First-principles data

Calculations on Ba2MnTe3 (space group Pnma) (temperature: 500, grain: 50) with Boltzmann equation in r²SCAN (remark: without scattering by spins) yield a mean κ_lat at T = 500 K obtained by solving the phonon Boltzmann equation with r2SCAN force constants of 0.73 W m-1 K-1, a lattice contribution to the thermal conductivity along the least conducting axis at 500 K, calculated by solving the BTE with the r²SCAN functional of 0.59 W m-1 K-1, a max/min LTC anisotropy at 500 K (DFT-r2SCAN + BTE) of 1.67 and a direction-averaged κL (r2SCAN, phonon BTE, 500 K, grain size 50 nm) of 0.590 W m-1 K-1.